Simulation summary

According to LDA on r²SCAN+rVV10 geometries, Al substituting for Hf paired with an O vacancy at the 180° domain wall on (100) in polar orthorhombic (Pca2₁) HfO2 (with the tetragonal pattern kept and the polar layers in register, charge +1, defect at (0, 0, 0) and (0.25, -0.25, 0.25) of the non-polar parent's cell, 3-fold O site, one defect per 51 Å² of wall, wall moving with oxygen staying in its cation tetrahedron) (remark: not checked against measurements; the wall slides freely from some places; the fixed cell favours places midway through a step; depends on the cell's width; a well on the path isn't counted; uncorrected for its images' field, which can attract the wall) has a maximum cumulative energy rise as the domain wall passes the defect, easier direction of 0.566 eV and a largest overall uphill energy for the domain wall to get past the defect, harder of the two directions of 1.282 eV. According to one-shot HSE06 on r²SCAN+rVV10 orbitals and geometries, an unsupported (111) nanosheet comprising 5 cationic layers of m-ZrO2 (P21/c) (with 4 × (O replaced by 2 F) on each face per 49 Å² cell) (remark: this method missed its lab check; the k-mesh can miss a band edge) has an ionization energy from the bulk VBM averaged over both surfaces of 10.50 eV. At the r²SCAN level, one N atom replacing one O atom in amorphous Ga-Zn oxide (Ga:Zn atomic ratio 1:5) (at an O site originally bonded to Ga at 1.82 Å, Ga at 1.84 Å, Zn at 1.98 Å, Fermi level at the conduction band minimum, against ½N2 and ½O2) (remark: a learned potential made the glass; not checked against measurements, and a related check on crystals missed; one site in one model) shows an E_f (q = -1) of 3.77 eV. At the ωB97X-D3(BJ) level, gaseous GeH2(OMe2)⁻ (doublet, in loosely held pieces, anion of: (dimethyl ether)dihydridogermanium) shows a zero-point vibrational energy (ZPVE) of 2.496 eV. At the r²SCAN-D4//ωB97X-D3(BJ) level, the gas-phase dissociative ionization e⁻ + Hf(iPr)Cl3 → HfCl3⁺ + iPr + 2 e⁻ (remark: not checked against measurements) shows a thermochemical threshold at 0 K of 10.59 eV. According to scalar-relativistic ωB97M-V, the calcium–gold neutral-atom pair in isolation (lowest electronic state found, head-on collision, by centre-of-mass energy) (remark: not checked against measurements) has a classical turning point at 1 eV of 1.982 Å, a classical turning point at 3 eV of 1.858 Å, a classical turning point at 10 eV of 1.633 Å, a classical turning point at 30 eV of 1.382 Å, a classical turning point at 100 eV of 1.102 Å and a classical turning point at 300 eV of 0.863 Å. According to ωB97M-V/SMD//B3LYP-D4, the fifth transition state in the aqueous cleavage of the Si-N bond of SiF3-NHSiH3 (a cluster model of silicon nitride) by acetic acid (3 further explicit waters, etchant at 1 mol/L, associative path; at this point: Si-N breaks) has a Wiberg bond index of the Si–N bond to the leaving group of 0.05, an IAO partial charge of the central Si of 2.00 e and a partial charge on the leaving nitrogen from intrinsic atomic orbital analysis of -1.02 e. According to LAK on r²SCAN geometries, an In atom (bonded to 6 O at 2.10 to 2.43 Å) (the higher in coupling of 2 such) in amorphous InGaZnO4 (defect-free, quenched sample 6) (remark: such values missed their lab check, which had only other elements; a learned potential made the glass) has a ¹¹⁵In nuclear quadrupole coupling constant (C_Q) of 172 MHz.